First-principles data

DFT (r2SCAN) gives W2TiVO8 (space group Immm, no. 71) (+2.4% (001) biaxial strain) (remark: not the ground state) an electronic density of states near the Fermi level (within about 0.4 eV) of 0.267 states/eV per atom, a DOS spin polarization near EF of 55.37 % and a highest spin magnetic moment among all atomic sites of 1.567 μ_B.

optB86b-vdW predicts that WSb2 (space group Pnnm, no. 58) has an electronic density of states near the Fermi level (within about 0.4 eV) of 0.741 states/eV per atom.

DFT-LDA predicts that RuIr3O8 (space group C2/m) has an electronic density of states near the Fermi level (within about 0.4 eV) of 0.452 states/eV per atom.

DFT (PBEsol) predicts that NiMn2S4 (space group Fd-3m, no. 227) has an electronic density of states near the Fermi level (within about 0.4 eV) of 0.533 states/eV per atom, a DOS spin polarization near EF of -18.28 % and a highest spin magnetic moment among all atomic sites of 2.420 μ_B.

MS2 gives Ti5NbC3N3 (space group Cm, no. 8) (uniaxial ε_[100] = -2.4%, ε⊥ = 0) an electronic density of states near the Fermi level (within about 0.4 eV) of 0.315 states/eV per atom.

DFT (PBEsol) predicts that Ga5AlN4P2 (space group P3m1, no. 156) (-4.5% (0001) biaxial strain) has an electronic density of states near the Fermi level (within about 0.4 eV) of 0.124 states/eV per atom.

BLYP predicts that Chevrel-phase NaMo6Se8 (pressurized to 4 GPa) has an electronic density of states near the Fermi level (within about 0.4 eV) of 0.541 states/eV per atom.

DFT (PBEsol) gives Zr3TiZn8 (space group R3m) (+2.25% uniaxial strain along [0001]) an electronic density of states near the Fermi level (within about 0.4 eV) of 0.994 states/eV per atom, an elastic strain energy of 3.071 meV per atom and a σ (uniaxial, tension positive) of 3.310 GPa.